DFT results

When Sn2GeSi in #8 is calculated with LDA, the formation energy is 0.2 eV/atom.
When Co2Ca2Ge2C in #12 is calculated with r2SCAN, the formation energy is -0.4 eV/atom.
We ran LDA on Zn2CdMgSe4 in #121 (remark: doubtful: it includes the strain energy of another functional's geometry) and found that its formation energy is -0.7 eV/atom.
When In3CdNa2Ba6 in #71 is calculated with r2SCAN (remark: doubtful: it includes the strain energy of another functional's geometry), the formation energy is -0.3 eV/atom.
We ran r2SCAN on Ca2BeO3 in #44 and found that its formation energy is -2.8 eV/atom.
We ran PET-OMat-S (machine-learned potential) on Ag3RuSc4 in #123 and found that its formation energy is -0.4 eV/atom.
When Al4ZrSc in #216 is calculated with PET-OMat-S (machine-learned potential), the formation energy is -0.5 eV/atom.
When InAu in #141 is calculated with PET-OMAD-S (machine-learned potential), the formation energy is -0.1 eV/atom. When InAu (phase not stated) is measured, the formation enthalpy is -10.8 kcal/mol, or -0.234 eV/atom (298.15 K).
We ran PBEsol on AgLiPd2Zr2 in #38 and found that its formation energy is -0.4 eV/atom.
We ran MS2 on IrScLiAs in #216 and found that its formation energy is -0.7 eV/atom.
When L12 LiAu3 is calculated with SCAN, the formation energy is -0.4 eV/atom.
We ran SevenNet-l3i5 (machine-learned potential) on AlCuHf in #187 and found that its formation energy is -0.3 eV/atom.
When KNa2PO3S in Cm is calculated with r2SCAN, the formation energy is -2.1 eV/atom.
When ZnSrC2O6 in #148 is calculated with r2SCAN, the formation energy is -2.0 eV/atom.
We ran LDA on Ga5InSb6 in #25 (remark: doubtful: it includes the strain energy of another functional's geometry) and found that its formation energy is -0.1 eV/atom.
We ran HSE06 on Ti2O (dititanium oxide) in #136 (remark: doubtful: it includes the strain energy of another functional's geometry) and found that its formation energy is -1.8 eV/atom.
When Zr3Se5Te in P3m1 is calculated with LDA (remark: doubtful: it includes the strain energy of another functional's geometry), the formation energy is -1.3 eV/atom.
When RbSnAs in R3m is calculated with PET-MAD-S 1.6 (machine-learned potential), the formation energy is -0.5 eV/atom.
We ran r2SCAN on Cd4PdY in #216 and found that its formation energy is -0.2 eV/atom.
We ran LDA on CoIrRuNb in #47 (remark: doubtful: it includes the strain energy of another functional's geometry) and found that its formation energy is -0.3 eV/atom.
When CaB2SiO6 in #148 is calculated with MACE-MPA-0 (machine-learned potential), the formation energy is -2.8 eV/atom.
When SnPdSe2 in #166 is calculated with SG4, the formation energy is -0.4 eV/atom.
We ran PBEsol on TeSeO6 in #34 and found that its formation energy is -0.6 eV/atom.
When AlTlZnSeTe3 in #1 is calculated with LDA, the formation energy is -0.3 eV/atom.
When Pb5Sn3 in #215 is calculated with r2SCAN, the formation energy is 0.1 eV/atom.
When Ta4GeSi in #97 is calculated with HSE06 (remark: doubtful: it includes the strain energy of another functional's geometry), the formation energy is -0.5 eV/atom.
We ran LDA on MgGePN in #24 and found that its formation energy is -0.4 eV/atom.
When ZrLi2Rb2Te4 in #21 is calculated with PET-OMAD-S (machine-learned potential), the formation energy is -1.0 eV/atom.
When GaNi4Ti in #65 is calculated with r2SCAN, the formation energy is -0.3 eV/atom.
We ran PBEsol on WV2Si6 in #21 and found that its formation energy is -0.5 eV/atom.
We ran MACE-MPA-0 (machine-learned potential) on Ba2Sn3PbO6 in P1 and found that its formation energy is -1.9 eV/atom.
When AlGaNP in #156 is calculated with r2SCAN, the formation energy is -0.5 eV/atom.